PET-OMat-S (machine-learned potential) run on TiNi4Au (F-43m) finished: energy of formation = -0.31 eV per atom
rVV10 run on Na2CdSTe (P3m1) finished: energy of formation = -0.89 eV per atom
OFR2 run on SrAl2P2 (R-3m) finished: energy of formation = -0.80 eV per atom
PBEsol run on CaPtH4 (Immm) finished: energy of formation = -0.53 eV per atom